trigonal lithium potassium sulfate; DFT-r2SCAN; CBM effective mass: 0.62 m0
EuFe2Br8 [#12]; r²SCAN+U+rVV10; CBM effective mass: 4.10 m0
ZrZn2 [P6/mmm]; DFT-r2SCAN; zirconium electric field gradient (Vzz): -11.9 ×10²¹ V/m²; asymmetry parameter of the electric field gradient at Zr: 0.00; magnitude of the Zr quadrupole coupling constant: 50.7 MHz; highest nuclear quadrupole resonance frequency of zirconium: 15.2 MHz; zinc electric field gradient (Vzz): 5.42 ×10²¹ V/m²; asymmetry parameter of the electric field gradient at Zn: 0.00
Ba2SrB6O12 [#167]; DFT-r2SCAN; barium electric field gradient (Vzz): 10.5 ×10²¹ V/m²; asymmetry parameter of the electric field gradient at Ba: 0.00; magnitude of the Ba quadrupole coupling constant: 59.8 MHz; highest nuclear quadrupole resonance frequency of barium: 29.9 MHz; strontium electric field gradient (Vzz): -9.25 ×10²¹ V/m²; asymmetry parameter of the electric field gradient at Sr: 0.00
ordered In0.125Ga0.75Al0.125 [#123]; DFT-r2SCAN; width of the hyperbolic region: 0.00 eV; average interband ε₂ between 800 and 2500 nm: 98
NdNiO3 [#62]; r²SCAN+U; formation enthalpy: -2.44 eV per atom
LuSAt [#59]; r²SCAN shifted to the HSE06 gap+SOC; calculated energy difference ΔE (absorption onset minus band gap): 0.25 eV; direct absorption edge (α = 10 μm⁻¹): 3.10 eV; absorption coefficient at 589 nm from direct transitions: 0.00 per μm; theoretical maximum power conversion efficiency of a 0.5 μm thick solar cell from direct absorption: 9.2 %
Y4ON3 [Pm-3m]; DFT-r2SCAN; V/N: 14.4 Å^3/atom